{"formula": "Zn₃(AsO₄)₂ (zinc arsenate)", "sg": "C2/c", "xc": "r2SCAN+SOC", "spin splitting of the valence band [meV]": 0.00, "spin-splitting coefficient αVB [eV Å]": 0.00, "spin splitting ΔCB [meV]": 0.00, "conduction-band spin-splitting coefficient α [eV Å]": 0.00}
{"formula": "KNpF5", "sg": "C2/c", "xc": "DFT-r2SCAN", "formation enthalpy [eV atom⁻¹]": -3.70}
{"formula": "CsSrPuCl₆", "sg": "P-31c", "xc": "r2SCAN+rVV10", "volume [Å^3/atom]": 37.2}
{"formula": "Na3AlCr2S6", "sg": "C2/m", "xc": "DFT-r2SCAN", "average Bader charge of Na [e]": 0.85, "average Bader charge of Al [e]": 2.36, "average Bader charge of Cr [e]": 1.43, "average Bader charge of S [e]": -1.30}
{"formula": "Pt₄AuZn₁₀", "sg": "R-3m", "xc": "DFT-r2SCAN", "L* value": 89, "CIELAB red-green coordinate a*": 0.00, "b* value": 7, "metric chroma C*ab": 7}
{"formula": "CaNiGe2", "sg": "Cmcm", "xc": "DFT-r2SCAN", "rigidity modulus [GPa]": 42.4, "Young's modulus [GPa]": 109, "Poisson's coefficient ν": 0.29, "calculated density [g/cc]": 5.56, "modulus of hydrostatic compression [GPa]": 83.3, "universal anisotropy index A^U": 0.31}
{"formula": "Rb₂PdBr₃Cl", "sg": "Amm2", "xc": "r2SCAN+rVV10", "energy separation ΔE to the next valence band [eV]": 0.07}
{"formula": "YNi2Al3", "sg": "P6/mmm", "xc": "DFT-r2SCAN", "real relative permittivity (n² − k²) at 633 nm": 3.2, "absorptive part ε2 of the complex permittivity for 633 nm light": 14}
{"formula": "Sn(SO₃)₂ (tin(IV) sulfite)", "sg": "P2₁/c", "xc": "DFT-r2SCAN", "theoretical Eg^dir [eV]": 3.66, "theoretical electronic band gap Eg with SOC included [eV]": 3.39}
{"formula": "Tl₂CN₂ (thallium carbodiimide)", "sg": "P-1", "xc": "r2SCAN+rVV10 shifted to the HSE06 gap", "refractive index in the long-wavelength limit": 2.60, "clamped-ion dielectric permittivity ε(∞)": 6.78, "n at 589 nm": 2.95, "static electronic birefringence": 0.541, "Δn at 589 nm": 0.739, "lowest photon energy with direct absorption coefficient α_dir ≥ 1 μm⁻¹ [eV]": 2.60}
{"formula": "Hf4Ru3Zn", "sg": "Pmmm", "xc": "DFT-r2SCAN", "5d-projected electron count per Hf site in the occupied bands": 3.0, "normalized first moment of the occupied Hf 5d projected density of states about EF [eV]": -2.81, "4d-projected electron count per Ru site in the occupied bands": 7.4, "normalized first moment of the occupied Ru 4d projected density of states about EF [eV]": -2.86, "3d-projected electron count per Zn site in the occupied bands": 9.9, "normalized first moment of the occupied Zn 3d projected density of states about EF [eV]": -7.66}
{"formula": "Zr₁₂RhIn₃", "sg": "P4/mmm", "xc": "DFT-r2SCAN", "reflectance (λ = 450 nm) [%]": 53, "reflectance (λ = 550 nm) [%]": 59, "reflectance (λ = 633 nm) [%]": 61, "reflectance (λ = 650 nm) [%]": 61}
{"formula": "ScMgCuAu", "sg": "F-43m", "xc": "DFT-r2SCAN", "C_abs/V of a small sphere in water (400–700 nm) [μm²/μm³]": 31, "C_abs/V of a small sphere in water (700–1350 nm) [μm²/μm³]": 3.7}
{"formula": "NaMoCl₆", "sg": "P4₂/m", "xc": "r2SCAN+U+rVV10", "theoretical Eg [eV]": 1.08}
{"formula": "Ti₃IrGa₂", "sg": "P4/mmm", "xc": "DFT-r2SCAN", "nearest-neighbour bond length d(Ti–Ga) [angstrom]": 2.71, "nearest-neighbour bond length d(Ti–Ir) [angstrom]": 2.72}
{"formula": "K₃AuH₂", "sg": "P2₁/m", "xc": "r2SCAN+rVV10", "m*h,b [m_e]": 0.51, "mh at 7° to the (100) plane normal [m_e]": 11, "hole effective mass at 7 degrees from the crystallographic c direction [m_e]": 20}